With r2SCAN+rVV10, we obtain for free-standing monolayer 1T-PtSe2 with one Pt vacancy and one adsorbed Li atom (remark: this method missed its lab check; a much deeper state that heals the lattice may be missing; a lower state that displaces an atom of the sheet isn't counted) a binding energy at the most stable site, relative to the free atom (positive = bound) of 2.87 eV, a relative energy of the deepest site (zero: Li atom in its bulk) of -1.25 eV and an energy relative to an adatom on the pristine sheet at its deepest site of -0.78 eV. With optB88-vdW//rev-vdW-DF2, we obtain for the decomposition of adsorbed Zn(C2H5)(hfac) to adsorbed Zn(C2H5) and adsorbed hfac on Cu(111) (hfac: hexafluoroacetylacetonate) (remark: the same calculation in rev-vdW-DF2 missed its lab check; the top lies below the separated reactants or products) an Ea from the adsorbed reactant of 0.24 eV and a transition-state energy referenced to the vapour-phase reactant of -1.14 eV. With rev-vdW-DF2, we obtain for an ordered monolayer of the thiol C11H24S (R-SH → RS* + H*, R = undecyl, H* on a surface anion) on adsorbate-free anatase TiO2(101) (packing density 3.45 molecules/nm², 2 per supercell) (remark: this kind of calculation missed its lab check; protons moved, so the layer isn't quite the equation's product) a monolayer thickness (top atom of the uncoated surface to top atom of the molecules, excluding H) of 10.3 Å. With LAK on r2SCAN geometries, we obtain for an O atom (bonded to 2 In and 2 Ga at 1.91 to 2.40 Å) in amorphous InGaZnO_x (In/Ga/Zn molar ratio 4/1/1) (quenched, defect-free, sample ID 3) (remark: such values missed their lab check; a learned potential made the glass) an oxygen-17 quadrupolar coupling C_Q of 2.40 MHz. Calculations on a Ti atom (bonded to 4 F) of gaseous titanium tetrafluoride (TiF4) (one molecule in free space) with HSE06 ΔSCF on r2SCAN+rVV10 geometries (remark: its calibration, in a metal, may not carry over; less sure for a transition metal in a compound) yield a Ti 2p3/2 binding energy (referenced to the vacuum level, calibrated to one measured line) of 467.63 eV. With a collision-limit estimate on CCSD(T)//PBE0-D3(BJ), we obtain for the gas-phase reaction WO2I2 → WOI2 + O (remark: not checked against measurements) a maximum possible log10 k∞ at 200 °C, k∞ in s⁻¹ of -56.3, a maximum possible log10 k∞ at 300 °C, k∞ in s⁻¹ of -43.4 and a maximum possible log10 k∞ at 400 °C, k∞ in s⁻¹ of -34.3. Calculations on one molybdenum atom on an unsupported 1H-MoSe2 monolayer with two neighbouring columns of selenium removed with rev-vdW-DF2 on r2SCAN+rVV10 geometries (remark: not checked against measurements; leaving the opening costs more) yield a permeation barrier across the sheet, referenced to the landing site of 0.86 eV. Calculations on the gas-phase EI fragmentation FeF2(CO)3 + e⁻ → [FeF(CO)3]⁺ + F + 2e⁻ with PBE0-D3(BJ)//ωB97X-D3(BJ) (remark: not checked against measurements) yield a thermodynamic energy threshold E_thr at 0 K of 11.41 eV. Calculations on monolayer MoS2 capped with two WS2 layers in an overall AbA BaB AbA registry (stacking written from the bottom layer up, anion sites capitalized, lattice mismatch fully accommodated by strain) with HSE06-D3(BJ) on r2SCAN+rVV10 geometries (remark: not checked against measurements) yield a potential step ΔV (upper minus lower vacuum) of 23.9 mV and an OOP 2D polarization (positive when pointing up) of 0.212 pC/m. Calculations on the reaction O-H* + HfCp(NMe2)3 → O-Hf(C5H5)(NMe2)2* + HNMe2 (HfCp(NMe2)3 = (cyclopentadienyl)tris(dimethylamido)hafnium) at a full inhibitor layer of hexanethiol (bound by HexSH + OH* → C6H13S* + H2O; 4.2 per nm²) on OH-terminated amorphous HfO2 (6.7 OH nm⁻²) (lateral cell area 1.19 nm², under 10 Pa of gas) with transition-state theory on HSE06-D3(BJ)//r2SCAN+rVV10 (remark: not checked against measurements; from a constrained structure, not a true saddle; one patch of a glass that a learned potential made; with estimated vibrations) yield a log10(k/s⁻¹) from the adsorbed state at 250 °C of -39.9. Calculations on the band of the antisymmetric Si-O stretch of O bonded to two Si (one mode per cell) at the reacting site after the step O-SiHCl2* + H2O → O-SiHCl(OH)* + HCl (earlier: SiHCl3 binds at O-H and loses Cl as HCl) on amorphous SiO2 surface with 4.1 OH groups per nm² (supercell cross-section 1.5 nm²) with rev-vdW-DF2 (remark: not checked against measurements; one small patch, and a learned potential made the glass; the product may have lower forms) yield a per-cell infrared absorption intensity for light polarized normal to the surface of 260 km/mol. Calculations on a suspended (11-20)-oriented film, 0.44 nm in thickness, of TaN (space group P-6m2) (3 monolayers) with r2SCAN (remark: not checked against measurements; magnetic here, unlike the bulk, perhaps spuriously) yield a per-atom excess energy E_exc vs. bulk (0 K) of 1.030 eV/atom and an excess energy per unit nominal surface area at 0 K of 3.37 J/m^2. Calculations on gaseous Ti(OiPr)⁺ (cation of: isopropoxotitanium) with ωB97M-V//ωB97X-D3(BJ) yield a ground-state multiplicity of 3. With rev-vdW-DF2, we obtain for WO2I2 adsorbed on W(110) (remark: this method missed its lab check on binding energies; some starts fell apart, so it may be short-lived) a harmonic Gibbs free energy of adsorption at 10 Pa and 200 °C of -3.94 eV, a harmonic Gibbs free energy of adsorption at 10 Pa and 300 °C of -3.64 eV and a harmonic Gibbs free energy of adsorption at 10 Pa and 400 °C of -3.35 eV. Calculations on interstitial B at the (211) twin boundary in θ-CuAl2 (1.36 solute atoms per nm²) with PBEsol + Landauer transport (remark: the same calculation in r2SCAN missed its lab check on pure metals' clean boundaries; may include another fault beside the boundary; may not be converged) yield an impurity-induced excess boundary resistance (resistance × area) of 0.070 fΩ m², an area-normalized resistance of 0.937 fΩ m², a ⟨R⟩, average electron reflection probability of 48.0 % and a Landauer conductance per unit area of 0.5126 ×10¹⁵ S/m². Calculations on interstitial Co in alpha-Al2O3 (space group R-3c) (net spin 2 μB at charge +1 and 1 μB at charge 0) with HSE06 (remark: one charge is never the lowest (negative U)) yield a donor level (+/0) above Ev of 7.52 eV and a donor level (+/0) below Ec of 0.59 eV. Calculations on an epitaxial V film lattice-matched in plane to fcc Co(100) with r2SCAN+rVV10 (remark: this method missed its lab check on wetting; the program warned about an electronic state) yield a differential formation energy per atom of monolayer 1, unstrained bulk metal reference (wetting if negative) of 0.30 eV, an incremental formation energy per atom of layer 2 vs. unstrained bulk metal of -0.19 eV, a first-monolayer wetting energy per unit area relative to the bulk metal (negative = wetting) of 0.79 J/m^2, a binding energy per atom of the first monolayer relative to free atoms (positive = bound) of 4.61 eV and an energy change per atom on swapping the first monolayer with the substrate's outermost layer of -0.26 eV. Calculations on wurtzite GaN with Lu on 16.7% of the cation sites ((0001) film at +3% biaxial strain, one quasi-random Ga40Lu8N48 cell) with LDA (remark: not checked against measurements) yield a static relative permittivity εr normal to c at constant strain of 11.18 and a static k value along c at fixed strain of 13.26. With LDA on r2SCAN+rVV10 geometries, we obtain for a free-standing (001) film of 6 cation layers cut from polar orthorhombic (Pca21) HfO2 (polar axis c, 1×2 cell, with 2 × (OH⁻ added on the positive face and H⁺ added on the negative face), doped with 1 Be for Hf and 1 O vacancy per 52 Å² cell, dopants in the outermost cation layer at the polarization's positive face) (remark: the same calculation in r2SCAN+rVV10 missed its lab check; includes a lasting rearrangement of the host; the doped film is only metastable with the dopants in the middle) a segregation energy from the film's middle (negative if favorable) of -1.251 eV per Be. With LDA, we obtain for a stack of α-In2Se3 (fourfold side down), α-In2Se3 (fourfold side up) and α-In2Se3 (fourfold side down) (bottom to top) in AbBcA CaBbC AbBcA stacking (sites lettered from the bottom, anions in capitals) (remark: not checked against measurements; the LDA lacks long-range dispersion) a binding energy per pair of adjacent layers of 10.55 meV/Å^2. With r2SCAN on r2SCAN+rVV10 geometries, we obtain for the reaction Si-C + HBr → Si-Br + H-C of one molecule with one Si-C bond in a-SiCN:H with 39 at.% H (modeled as Si36N22C28H54) (for one 1.92 Å Si–C bond selected for low transition-state energy, attacked Si coordinated by 2 N and 2 C, leaving C by 1 H and 3 Si, at 93°, 102° and 146° to the breaking bond) (remark: not checked against measurements; the glass is a bond-switching model) a pre-reaction complex (PRC) formation energy from the free gas molecule and the empty glass host of -0.25 eV. Calculations on the reaction NbCp(CO)4* + H* → Nb(CO)4* + CpH* on Si-terminated NbSi2(10-12) with harmonic transition-state theory on r2SCAN+rVV10//rev-vdW-DF2 (remark: the same calculation in rev-vdW-DF2 missed its lab check on barriers; the saddle is only one stage's, and another may be higher; the barrier may be far too high, as the path may not begin at the reactant's lowest pose; DFT didn't follow the whole path) yield a 200 °C forward rate constant per site at unit coverages, log10(k/s⁻¹) of -8.4, a 300 °C forward rate constant per site at unit coverages, log10(k/s⁻¹) of -4.5 and a 400 °C forward rate constant per site at unit coverages, log10(k/s⁻¹) of -1.7. With PBEsol on HSE06 geometries, we obtain for a Ge monovacancy in zinc-blende SiGe (an ordered alloy, charge -2, spin 1, about D2d symmetry, nucleus: Si with 3 Ge at 2.43 to 2.50 Å, with the most spin, mean of 4 alike) (remark: a lower, rearranged state exists; the state is in doubt; the isotropic part lacks core polarization) an A_iso(²⁹Si) of -188 MHz and an axial spin-dipolar term b of the ²⁹Si A-tensor (A∥ = a_iso + 2b) of -6.58 MHz. Calculations on interstitial Al (Al(i)) diffusion in NbN (space group P-6m2) with r2SCAN yield a QTAIM (Bader) net atomic charge of Al at the saddle point of 1.84 e, an Al magnetic moment at the saddle point of 0.0 Bohr magnetons, a transition-state relaxation volume of 22.1 Å3, a minimum Al-N distance at the transition state of 1.77 Å and a minimum Al-Nb distance at the transition state of 2.28 Å.